Calculated properties

## oxygen vacancy (V_O) in the vicinity of the Al2O3/Si(001) interface, 6.7 Å into the amorphous Al2O3 from interface 1, the upper (001) face of Si against Al2O3, at a site bonded to 3 Al, Fermi level at the VBM of Si, against O2 molecules
DFT-r2SCAN results
remark: one site in one model; includes a wider rearrangement of the stack; not converged with the cell's size; not checked against measurements
ΔH_f (q = +1): 5.55 eV

## Mo(110) surface with an adatom, reaction Mo(HCOO)2* + HCOOH(g) → Mo(HCOO)3* + 0.5 H2(g) at the added Mo atom (originally bonded to 4 Mo), lateral cell area of 1.75 nm²
r2SCAN+rVV10 results
remark: not checked against measurements; a state may be metastable
reaction energy for uptake of the ligand: -1.82 eV

## amorphous phase of In-Ga-Zn-O with 2:2:1 cation stoichiometry, O atom (bonded to 3 In and 1 Zn at 1.95 to 2.24 Å), defect-free, melt-quenched sample 3
HSE06 on r2SCAN geometries results
remark: such values missed their lab check; a learned potential made the glass
¹⁷O QCC (C_Q): -1.98 MHz

## Si•(Si₂Ge) dangling bond near the SiO2/Si0.5Ge0.5(001) interface with the Si0.5Ge0.5 held to the Si in-plane lattice, 0.8 Å into the Si0.5Ge0.5 from interface 2, total charge 0, reaction: Si• + H2 → Si-H + H
HISS results
remark: one path at one site in one model; the released atom ends up bonded, not free; the same calculation in HSE06 missed its lab check
forward energy barrier: 1.14 eV

## 3C-SiC in F-43m, Li_Si defect, neutral charge state, spin moment 3 μ_B, defect density 1×10²⁰ cm⁻³
HSE06 (partly with r2SCAN force constants) + T-matrix and Boltzmann transport results
remark: the same calculation in r2SCAN missed its lab check; leaves out scattering by the defect's spin or reorientation; the change in the bonds probably reaches beyond the atoms calculated; from a small supercell, whose images affect the defect strongly
mean defect-induced phonon scattering rate at 2 THz: 0.49 ns⁻¹
mean defect-induced phonon scattering rate at 3 THz: 2.8 ns⁻¹
mean defect-induced phonon scattering rate at 4 THz: 10 ns⁻¹
mean defect-induced phonon scattering rate at 6 THz: 140 ns⁻¹
mean defect-induced phonon scattering rate at 8 THz: 150 ns⁻¹
mean defect-induced phonon scattering rate at 12 THz: 93 ns⁻¹

## wet-chemical oxidation of the Ge-Si bond in native-oxide-capped SiGe (Ge(OSiH3)2(SiH3)-SiH3 cluster) by aqueous PAA (peracetic acid), reactants plus 3 explicit H2O, etchant conc. 1 M, multistep oxidative route
r2SCAN-D4/SMD//B3LYP-D4 results
remark: this method missed its lab check; the change with temperature is unreliable; ωB97M-V's barriers for Ge and SiGe are far above those from measured etch rates
log10 of the per-bond transition state theory rate in s⁻¹ at 80 °C in 1 M etchant: 0.3

## TaC in Fm-3m, Si migration by the vacancy mechanism, on Ta's site, paired with a vacancy of Ta
PBEsol on r2SCAN geometries results
remark: not checked against measurements
solute–vacancy binding energy (positive = attractive): 0.09 eV

## stepped Si(001)-(2×1) with rebonded SB steps, H-terminated except at the reaction site, reaction SiHCl3(g) → SiCl3* + H* (dissociative adsorption) at the two atoms of the upper terrace's last dimer (bare Si and bare Si), 4.73 nm² slab cell
transition-state theory on HSE06-D3(BJ)//r2SCAN+rVV10 with a ωB97M-V cluster correction results
remark: r2SCAN+rVV10 missed its lab check on barriers
decadic logarithm of the rate per available site in 1/s, from the gas phase over the barrier, at 1 Torr and 400 °C: 0.7
decadic logarithm of the rate per available site in 1/s, from the gas phase over the barrier, at 1 Torr and 600 °C: 0.8
decadic logarithm of the rate per available site in 1/s, from the gas phase over the barrier, at 1 Torr and 800 °C: 1.0
decadic logarithm of the rate per available site in 1/s, from the gas phase over the barrier, at 1 Torr and 1000 °C: 1.1